Within optB88-vdW//rev-vdW-DF2, the decomposition of chemisorbed or physisorbed CHC to surface-bound C2 and H on Co/Si-terminated CoSi(100) (remark: the same calculation in rev-vdW-DF2 missed its lab check) is found to have an activation energy (Ea) relative to the adsorbed reactant state of 1.00 eV.
Within r2SCAN+rVV10//rev-vdW-DF2, the reaction Ti(C2H5)(CH3)Cl2* → Ti(C2H4)(CH3)Cl2* + H* on Al-terminated Al3Ti(110) (remark: the same calculation in rev-vdW-DF2 missed its lab check; further bonds break past the saddle) is found to have an activation energy (Ea) relative to the adsorbed reactant state of 1.09 eV.